DFT (PBEsol) run on Mo_4 supported on the 0.25 ML (2×2) phase of hcp-bound O on Ru(0001), unreacted with the surface (remark: the same calculation in r2SCAN+rVV10 missed its lab check; a larger cell may hold a lower, longer shape; rests on an intact structure that is metastable against reacting with the surface) finished: energy of the heaped or upright form less the flat-lying form = 0.66 eV
DFT (r2SCAN) run on zinc blende ZnSe [F-43m], F interstitial defect finished: Bader charge of the F atom in charge state +1 = -0.69 e, Bader charge of the F atom in charge state -1 = -0.83 e
r²SCAN+rVV10 run on wurtzite AlN co-doped with Mg (8.33% of cation sites) and Si (8.33% of cation sites), (0001) film, +1% biaxial strain, one Al40Mg4Si4N48 SQS, single-domain (remark: this method missed its lab check) finished: substrate-clamped piezoelectric constant d33,f in the out-of-plane direction = 5.05 pm/V
CCSD(T)//ωB97X-D3(BJ) run on gas-phase ion-pair formation e⁻ + ZnH(NEt2) → Zn(NEt2)⁺ + H⁻ + e⁻ (remark: not checked against measurements) finished: 0 K thermochemical threshold energy = 10.05 eV
r²SCAN+rVV10 run on regular Si-N bond near the interface of nitrided SiO2 on the polar faces of 4H-SiC, 0.3 Å into the amorphous SiO2 from interface 1, the Si face, (0001), of 4H-SiC against nitrided SiO2, total charge 0, reaction: Si-N + H2 → Si-H + H-N (remark: one path at one site in one model; more than one step, with one saddle converged; not checked against measurements) finished: ΔE‡ (forward) = 1.89 eV, activation energy for the reverse reaction, Ea,r = 1.12 eV
r²SCAN with spin–orbit coupling + Boltzmann transport with a constant mean free path run on tetragonal Zr2Cu, after r2SCAN structural relaxation (remark: not checked against measurements; the lattice has imaginary phonons at 295 K in one or more functionals) finished: orbital MR (B ⊥ I, Bλ = 100 T nm, three-axis average) = 1.8 %, orbital MR (B ⊥ I, Bλ = 1000 T nm, three-axis average) = 48 %, longitudinal Lorentz-force magnetoresistance Δρ/ρ0 (three-axis mean, B × mean free path = 100 T nm) = 0.83 %, longitudinal Lorentz-force magnetoresistance Δρ/ρ0 (three-axis mean, B × mean free path = 1000 T nm) = 16 %
DFT (r2SCAN) run on PtAl [P213], Al vacancy finished: relaxation volume V_rel calculated with a supercell of 216 lattice sites = -5.0 Å³, minimum distance between the vacant lattice site and Pt = 2.58 Å
DFT (r2SCAN) run on asymmetric 90° grain boundary (0 0 -1)/(2 -1 0) in D022 Al3Ti finished: maximum interstitial hole radius, hole centre to nearest atom centre = 2.22 Å